First-principles data

When the Mn-Fe compound MnFe (space group Pm-3m, no. 221) is calculated with MEAM (force field), the energy relative to the CuPt-type phase is -6.18 meV/atom.